Computed values

Crystal, Case, Functional, Remark, Result
bare Pt(111), "ordered monolayer of the phosphonic acid C11H25O4P (R-PO(OH)2 → RPO3H* + ½ H2, R = 11-hydroxyundecyl)", optB88-vdW on rev-vdW-DF2 geometries, "not checked against measurements; a small difference, which magnifies errors", differential reaction energy per molecule from 3.75 to 4.28 molecules/nm² (negative = favorable) -2.0 eV
bare SnO2(110) in the rutile structure, "ordered monolayer of the phosphonic acid C8H19O3P (R-PO(OH)2 → RPO3H* + H*, R = octyl, H* on a surface anion)", r²SCAN+rVV10 on rev-vdW-DF2 geometries, "not checked against measurements; sensitive to the slab's thickness; a small difference, which magnifies errors; at one density or more, a proton has passed between the heads, so the equation gives their average form; at one density or more, protons moved, so the layer isn't quite the equation's product", differential reaction energy per molecule from 2.33 to 3.11 molecules/nm² (negative = favorable) -2.7 eV
bare monoclinic HfO2(-111), "ordered monolayer of the carboxylic acid C7H5F9O2 (R-COOH → RCOO* + H*, R = 1H,1H,2H,2H-perfluorohexyl, H* on a surface anion)", BEEF-vdW on rev-vdW-DF2 geometries, "not checked against measurements; a small difference, which magnifies errors", differential reaction energy per molecule from 2.29 to 3.44 molecules/nm² (negative = favorable) -1.7 eV
unfunctionalized RuAl(110), "ordered monolayer of the amine C12H27N (R-NH2 → RNH2*, R = dodecyl)", r²SCAN+rVV10 on rev-vdW-DF2 geometries, "not checked against measurements; r2SCAN+rVV10's magnetism here may be an artefact; a small difference, which magnifies errors", differential reaction energy per molecule from 3.19 to 3.99 molecules/nm² (negative = favorable) -1.9 eV; differential reaction energy per molecule from 3.99 to 5.32 molecules/nm² (negative = favorable) -1.5 eV